Calculated properties

We ran r2SCAN on r2SCAN+rVV10 geometries on a C atom (in C5H2F6O2; bonded to 2 C and O) of reacted hexafluoroacetylacetone (enol) (inserted into a surface Si-Si bond) on Si(100)(2×1) with 0.5 ML NH2 and 0.5 ML H paired on each dimer, with NH2 confined to one side of the row (at a coverage of 0.85/nm²) (remark: other products may be lower) and found that its Bader charge of C (ground state) is 0.52 e.

We ran DFT-r2SCAN on vacancy-mediated Be diffusion in TiTaN2 [#141] (atomically ordered alloy, impurity substituting for nitrogen and paired with a vacant nitrogen site) and found that its Bader charge of Be (in the lowest state) is 0.12 e, its magnetic moment of Be (in the lowest state) is 0 μB, its relaxation volume (in the lowest state) is 3.1 Å³, its shortest Be-Ti distance (in the lowest state) is 2.16 Å and its shortest Be-Ta distance (in the lowest state) is 2.20 Å.

We ran DFT-r2SCAN on an O atom (bonded to 3 In and 1 Zn; to 3 In without the defect; 3.69 Å from the defect) at interstitial H (charge -1; as a hydroxyl; nearest metals Zn at 2.3 Å, Zn at 2.6 Å, In at 2.7 Å, In at 2.7 Å and In at 3.0 Å) in amorphous indium zinc oxide with an atomic In:Zn ratio of 5:1 (remark: such values missed their lab check; a learned potential made the glass; it may ionize in a larger cell; metals trap two of the electrons, and in HSE06 such forms are almost never as stable as charge +1; includes a lasting rearrangement of the glass) and found that its quadrupole coupling C_Q of ¹⁷O is 4.20 MHz and its field-gradient asymmetry η is 0.34.

When one impact of a neutral 50 eV Ar atom on uncovered Mo(110) substrate (normal incidence, impact line 0.87 Å from a top Mo atom and 0.84 Å from another Mo atom 2.1 Å below the top, slab at 0 K) is calculated with DFT-r2SCAN (remark: not checked against measurements; one trajectory, not a mean), the lasting energy change (of the relaxed slab and whatever left it, at rest, over the untouched slab and the free projectile) is 2.97 eV.

When the gas-phase ion-pair formation e⁻ + La(vinyl)3 → La(vinyl)2⁺ + C2H3⁻ + e⁻ is calculated with CCSD(T)//ωB97X-D3(BJ) (remark: not checked against measurements), the thermochemical threshold energy at 0 K is 7.50 eV.

When the reaction Sn-O + HBr → Sn-Br + H-O of one molecule with one Sn-O bond in SnO2 glass (bare glass before the molecule comes, one 1.98 Å Sn–O bond chosen for a low-energy product, attacked Sn bonded to 6 O, leaving O bonded to 2 Sn at 125° to the reacting bond) is calculated with r2SCAN+rVV10 (remark: a learned potential made the glass), the Bader charge of the attacked Sn is 2.57 e and the Bader charge of the leaving O is -1.23 e.

We ran HSE06 on r2SCAN geometries on an O atom (bonded to 3 In and 1 Ga at 2.06 to 2.26 Å) in amorphous indium gallium oxide with an atomic In:Ga ratio of 2:1 (defect-free, melt-quenched sample 5) (remark: such values missed their lab check; a learned potential made the glass) and found that its quadrupole coupling C_Q of ¹⁷O is -1.74 MHz.

We ran DFT (LDA) on the layered Ruddlesden-Popper perovskite Sr5Zr4O13 (zero-stress Cmc2_1 structure, axes as in the ideal tetragonal RP cell, a ≤ b) (remark: not checked against measurements) and found that its mean bond angle at the anions that join octahedra is 154.8 degrees and its largest deviation of a cell angle from 90° is 0.4 degrees.

We ran DFT-HSE06 on the O interstitial near the interfaces of a HfO2/SiO2/Si(110) gate stack (0.4 Å into the Si from interface 1, the upper (110) face of Si against SiO2, bonded to 2 Si at charge 0) (remark: one site in one model) and found that its net spin moment (charge state 0) is 0.00 μB, its length of the O atom's shortest bond, to Si (charge state 0) is 1.609 Å and its intrinsic atomic orbital (IAO) charge of the O atom (charge state 0) is -0.91 e.

When a surface Cu atom (bonded to 2 H and O, and to B of the adsorbate; 0.5 Å below the adsorbate-free surface's top heavy atom) beside reacted B2H6 (rearranged) on bare Cu2O(111) (coverage 0.81 per nm²) is calculated with PBEsol ΔSCF on r2SCAN+rVV10 geometries (remark: its lab check passed, but had no case like this; another termination may be more stable; the surface is metastable, as it has a lower form; includes a rearrangement of the slab; its calibration, in a metal, may not carry over; other products may be lower; less sure for a transition metal in a compound), the core-level Cu 2p3/2 binding energy (from the vacuum level of the adsorbate-free surface, calibrated to one measured line) is 937.90 eV.

When a Zn atom (bonded to 3 O at 1.86 to 2.25 Å, 1 Zn at 2.59 Å and 1 Ga at 2.79 Å; 1.7 Å from the defect's centre; 0.8 Å into the amorphous InGaZnO4 from the interface) at an O vacancy (charge 0; 2.2 Å into the amorphous InGaZnO4 from the interface) in a stack of all-amorphous SiO2-on-InGaZnO4 stack is calculated with r2SCAN ΔSCF on HSE06 geometries (remark: atoms' shifts narrowly missed their lab check; one small model of the interface), the core-level Zn 2p binding-energy shift (relative to the mean line inside the amorphous InGaZnO4 without the defect) is 0.24 eV.

When the Mn_Ir-H_i pair in iridium [#225] (supercell of 108 sites, pair distance 1.76 Å, 3 shared host neighbours, H with 3 neighbouring Ir) is calculated with DFT-r2SCAN, the magnetic moment of Mn is 3.54 μB and the magnetic moment of H is 0.01 μB.

When a Zn atom (bonded to 4 O; 3.34 Å from the defect) at an O vacancy holding two H (charge 0; as two H on metals; the missing O was bonded to 2 In and 2 Zn; nearest metals Zn at 2.1 Å, Zn at 2.1 Å, In at 2.2 Å, In at 2.8 Å and Zn at 3.2 Å) in amorphous indium zinc oxide with an atomic In:Zn ratio of 1:5 is calculated with DFT-r2SCAN (remark: such values missed their lab check; a learned potential made the glass), the quadrupole coupling C_Q of ⁶⁷Zn is 16.2 MHz and the field-gradient asymmetry η is 0.25.

When gaseous Mo(PMe3) (name: (trimethylphosphine)molybdenum) is calculated with B2GP-PLYP-D3(BJ)//ωB97X-D3(BJ) (remark: not checked against measurements), the anion vertical detachment energy (the anion is in loosely held pieces) is 0.68 eV.

When V_Ge–Sb_Ge in diamond-cubic germanium [#227] (at the measured lattice, charge 0, spin 1/2, about Cs symmetry, nucleus: Sb with 3 Ge at 2.64 to 2.66 Å, part of the defect, 3.56 Å from the atom with the most spin) is calculated with DFT-HSE06 (remark: the isotropic part lacks core polarization), the principal ¹²¹Sb hyperfine value (smallest in size) is 300 MHz, the principal ¹²¹Sb hyperfine value (middle in size) is 329 MHz and the principal ¹²¹Sb hyperfine value (largest in size) is 347 MHz.

When the product complex of the gas-phase abstraction Pt(CH3)2(CO)2 + O → Pt(CH2)(CH3)(CO)2 + OH (triplet) is calculated with ωB97M-V//ωB97X-D3(BJ) (remark: not checked against measurements), the enthalpy at 298 K relative to the separated reactants is -56.9 kJ/mol.